Calculated properties

non-crystalline HfO₂ with 6.7 surface OH groups per square nanometer, reaction Ru(tmm)(CO)3 → Ru(tmm)(CO)2* + CO (Ru(tmm)(CO)3 = tricarbonyl(trimethylenemethane)ruthenium) at a full inhibitor layer of aniline (bound by aniline + OH* → C6H6N* + H2O; 4.2 per nm²), less one molecule per cell,, surface cell area 1.19 nm² | HSE06-D3(BJ)//r²SCAN+rVV10 (remark: not checked against measurements; from a constrained structure, not a true saddle; one patch of a glass that a learned potential made) | transition-state energy (relative to the separated reactants) 1.96 eV | activation barrier (from the adsorbed state) 2.49 eV | shift of the transition-state energy by the inhibitor (inhibited less uninhibited surface, each at its best site) 1.24 eV
pristine Mo(110), TaCl5 adsorbed on a full inhibitor layer of aniline (bound by aniline → C6H6N* + ½ H2; 2.6 per nm²), less one molecule per cell,, surface cell area 1.54 nm² | transition-state theory on rev-vdW-DF2//r²SCAN+rVV10 (remark: not checked against measurements; with estimated vibrations) | Arrhenius activation energy of molecular desorption (400 °C) 3.32 eV | log10 of the rate constant of molecular desorption in s⁻¹ (250 °C) -14.4 | log10 of the rate constant of molecular desorption in s⁻¹ (400 °C) -7.2 | log10 of the rate constant of molecular desorption in s⁻¹ (550 °C) -2.7
gas-phase reaction Al(C2H5)2(CH3O) → AlH(C2H5)(CH3O) + C2H4 | CCSD(T)//PBE0-D3(BJ) (remark: the same calculation in ωB97M-V missed its lab check) | reaction enthalpy at 298 K 114.7 kJ/mol
InGaZnO₄ in the amorphous state, Ga atom (bonded to 4 O; 3.73 Å from the defect) at an O vacancy holding one H (charge -1; as H on metal; the missing O was bonded to 3 In and 1 Ga; nearest metals Ga at 2.0 Å, Ga at 2.2 Å, In at 2.3 Å, In at 2.3 Å and In at 2.9 Å) | LAK on r²SCAN geometries (remark: such values missed their lab check; a learned potential made the glass; metals trap two of the electrons, and in HSE06 such forms are almost never as stable as charge +1; includes a lasting rearrangement of the glass) | quadrupole coupling C_Q of ⁷¹Ga 16.1 MHz